monoclinic hafnia (P21/c), Re_Hf, μ_tot(q = -1) = 2 μB, μ_tot(q = -2) = 3 μB by r²SCAN (remark: a lower electronic state was found; one charge is never the lowest (negative U); the spin is unsure; one vibration describes it poorly; the host also self-traps holes; from an extrapolated curve; such barriers missed their lab check, and real ones can be far lower) => classical hole trapping barrier from configuration-coordinate potential energy curves, defect charge -2 before capture 1.83 eV, Marcus barrier for valence-band hole capture by the -2 charge state 0.41 eV